GGA-PBEsol gives Heusler SnPd₂Mn a formation energy of -0.38 eV per atom.
r²SCAN gives HgAg₂GeS₂Se₂ in Fmm2 a lattice constant a of 8.065 Å, a lattice constant b of 8.295 Å, a lattice constant c of 11.88 Å, a density of 5.943 g/cm³ and a mean distance to the nearest neighbour of 2.397 Å.